Computed values

r2SCAN+U+rVV10 predicts that TiH₂I₃ (P6₃/mmc) has a H quadrupolar coupling constant C_Q (absolute value) of 0.225 MHz, a highest ν_NQR(H) of 0.169 MHz, an electric field gradient V_zz at I of -26.0 ×10²¹ V/m², an asymmetry parameter of the electric field gradient at I of 0.45, an I quadrupolar coupling constant C_Q (absolute value) of 433 MHz and a highest ν_NQR(I) of 125 MHz.